Calculated properties

formula, case, method, remark, "log10 of the fractional coverage of physisorbed or chemisorbed intact molecules in equilibrium with the gas at 250 °C, not counting reactions"
"Mo (110), bare", "bis(tert-butylimido)bis(dimethylamido)molybdenum adsorbed on a full inhibitor layer of acetylacetone (enol) (bound by Hacac → C5H7O2* + ½ H2; 3.3 per nm²), cell footprint 1.54 nm², gas pressure set to 10 Pa", transition-state theory on optB88-vdW//r²SCAN+rVV10, not checked against measurements; with estimated vibrations, -7.2
"Ru (0001), bare", "RuO4 adsorbed on a full inhibitor layer of hexanethiol (bound by HexSH → C6H13S* + ½ H2; 5.7 per nm²), less one molecule per cell,, cell footprint 1.57 nm², gas pressure set to 10 Pa", transition-state theory on optB88-vdW//r²SCAN+rVV10, not checked against measurements; with estimated vibrations, 0.0
"Cu (111), bare", "tricarbonyl(trimethylenemethane)ruthenium adsorbed on a full inhibitor layer of methanethiol (bound by MeSH → CH3S* + ½ H2; 6.1 per nm²), less one molecule per cell,, cell footprint 1.48 nm², gas pressure set to 10 Pa", transition-state theory on rev-vdW-DF2//r²SCAN+rVV10, not checked against measurements; with estimated vibrations, -7.7
a-Al2O3 with a surface OH coverage of 7.2 per nm², "bis(ethylbenzene)molybdenum adsorbed on a full inhibitor layer of bis(dimethylamino)dimethylsilane (bound by SiMe2(NMe2)2 + H* → SiC4H12N* + C2H7N; 1.8 per nm²), cell footprint 1.11 nm², gas pressure set to 10 Pa", transition-state theory on rev-vdW-DF2//r²SCAN+rVV10, not checked against measurements; crowded by its periodic images; one patch of a glass that a learned potential made; the slab has a lower form; with estimated vibrations, -8.3
Cl-covered Si0.5Ge0.5(100)-(2×1) in which both atoms of every dimer carry one Cl each, "SiHCl3 adsorbed, cell footprint 1.22 nm², gas pressure set to 10 Pa", transition-state theory on ωB97M-V//r²SCAN+rVV10, not checked against measurements; one random arrangement of the alloy, -9.6
a-TiO2 with a surface OH coverage of 4.1 per nm², "tetrakis(dimethylamido)titanium adsorbed on a full inhibitor layer of aniline (bound by aniline + OH* → C6H6N* + H2O; 2.7 per nm²), less one molecule per cell,, cell footprint 1.46 nm², gas pressure set to 10 Pa", transition-state theory on rev-vdW-DF2//r²SCAN+rVV10, not checked against measurements; one patch of a glass that a learned potential made; with estimated vibrations, -5.6
"hydroxylated monoclinic ZrO2(-111), with 4.5 bridging OH per nm²", "H2O adsorbed on a full inhibitor layer of butanal (bound by butanal + H* → C4H9O*; 3.0 per nm²), 1.33 nm² cell, gas at 10 Pa", transition-state theory on rev-vdW-DF2//r²SCAN+rVV10, r2SCAN+rVV10 missed its lab check on layers' densities and losses, -1.8
a-Si3N4 with 4.3 NH2/nm² and 4.3 NH/nm², "butyl(dimethylamino)dimethylsilane adsorbed, cell footprint 2.33 nm², gas pressure set to 10 Pa", transition-state theory on optB88-vdW//r²SCAN+rVV10, not checked against measurements; one patch of a glass that a learned potential made; the slab has a lower form, -6.0
a-SiO2 with a surface OH coverage of 4.1 per nm², "RuO4 adsorbed on a full inhibitor layer of butyltrihydroxysilane (bound by Si(nBu)(OH)3 + H* → SiC4H11O2* + H2O; 2.8 per nm²), less one molecule per cell,, cell footprint 1.45 nm², gas pressure set to 10 Pa", transition-state theory on optB88-vdW//r²SCAN+rVV10, not checked against measurements; one patch of a glass that a learned potential made; the slab has a lower form; with estimated vibrations, -5.1
TiN(100) (clean surface), "bis(ethylcyclopentadienyl)ruthenium adsorbed on a full inhibitor layer of pyridine (bound by pyridine → C5H4N* + ½ H2; 4.5 per nm²), less one molecule per cell,, cell footprint 1.78 nm², gas pressure set to 10 Pa", transition-state theory on r²SCAN+rVV10, not checked against measurements; its electronic state is in doubt; with estimated vibrations, -8.8
bare C54 TiSi2(001) surface, "MoO2Cl2 adsorbed, cell footprint 1.57 nm², gas pressure set to 10 Pa", transition-state theory on rev-vdW-DF2//r²SCAN+rVV10, not checked against measurements; the slab has a lower form, 0.0
"W (110), bare", "Mo(C6H6)2 adsorbed on a full inhibitor layer of acetic acid (bound by AcOH → C2H3O2* + ½ H2; 7.4 per nm²), less one molecule per cell,, cell footprint 1.48 nm², gas pressure set to 10 Pa", transition-state theory on rev-vdW-DF2//r²SCAN+rVV10, not checked against measurements; a structure isn't fully relaxed; with estimated vibrations, -10.4
4H-SiC(0001) with 1 ML of OH (one atop each surface Si), "tricarbonyl(trimethylenemethane)ruthenium adsorbed, cell footprint 0.98 nm², gas pressure set to 10 Pa", transition-state theory on rev-vdW-DF2//r²SCAN+rVV10, not checked against measurements; on the hexagonally stacked one of this polytype's two terraces, -10.1
Si(100) (2×1) reconstructed surface with every dimer atom capped by one Cl, "SiH4 adsorbed, cell footprint 1.18 nm², gas pressure set to 10 Pa", transition-state theory on optB88-vdW//r²SCAN+rVV10, not checked against measurements, -7.6
amorphous HfO2 with 6.7 OH per nm², "tetrakis(dimethylamido)hafnium adsorbed on a full inhibitor layer of bis(dimethylamino)dimethylsilane (bound by SiMe2(NMe2)2 + H* → SiC4H12N* + C2H7N; 1.7 per nm²), 1.19 nm² cell, gas at 10 Pa", transition-state theory on rev-vdW-DF2//r²SCAN+rVV10, not checked against measurements; one patch of a glass that a learned potential made; with estimated vibrations, -8.9
amorphous MoO3 with 4.1 OH per nm² (a model of molybdenum's native oxide), "tricarbonyl(trimethylenemethane)ruthenium adsorbed on a full inhibitor layer of 3-hexyne (bound by hexyne + H* → C6H11*; 2.7 per nm²), 1.46 nm² cell, gas at 10 Pa", transition-state theory on HSE06-D3(BJ)//r²SCAN+rVV10, not checked against measurements; one patch of a glass that a learned potential made; with estimated vibrations, -9.1